Simulation summary

Compound, System, Functional, Remark, Q_Bader of Ru (ground state) [e], "Bader charge on Ru in the core-hole state, including the charge of the hole [e]"
clean Ru(0001) surface, "surface Ru atom (bonded to 9 Ru, and to O of the adsorbate; 0.1 Å above the adsorbate-free surface's top heavy atom; one of 2 alike) beside intact adsorbed MoO2Cl2, coverage 0.99 per nm²", r2SCAN on r2SCAN+rVV10 geometries, "partly dissociated, with a bond stretched by over 18%; at best metastable, as a reacted form is lower", 0.15, -0.14
clean RuAl(110) slab, "surface Ru atom (bonded to 6 Al and 4 Ru, and to 2 Br of the adsorbate; 0.3 Å above the adsorbate-free surface's top heavy atom) beside reacted SiBr4 (split into BrSi (on Ru), 2 × Br (on Al and Ru) and Br (on Ru)), coverage 1.00 per nm²", r2SCAN on r2SCAN+rVV10 geometries, other products may be lower, -1.25, -1.15